Calculated properties

C18H12O14Y2 (space group P-1) by r²SCAN+rVV10 shifted to the HSE06 gap => refractive index at long wavelengths 1.73, electronic permittivity 2.98, refractive index at 589 nm 1.76, birefringence at long wavelengths 0.197, birefringence at 589 nm 0.230, Abbe number 25
PtBaGe2 (space group Cmcm) by r2SCAN => mean Bader basin volume (Ba) 25.4 Å³, mean Bader basin volume (Pt) 24.8 Å³, mean Bader basin volume (Ge) 21.7 Å³